Computed values

formula & symmetry & theory & mean electron mass [m_e] \\
\hline
SrGeN2 & I-42d & r2SCAN & 0.31 \\
Mg3ScO3N & P4/mmm & r2SCAN & 0.29 \\
GaAl4Sb5O20 & C2/m & r2SCAN & 0.31 \\
NbSeS3 & P-1 & r²SCAN+rVV10 & 0.72 \\
NaLiZnO2 & P3m1 & r2SCAN & 0.33 \\
Ba2ZnTeO6 & R-3m & r²SCAN+rVV10 & 0.40 \\
Na2SnTeO6 & P21/c & r2SCAN & 0.50 \\
Ca3MgSi2 & P21/m & r²SCAN+rVV10 & 0.24 \\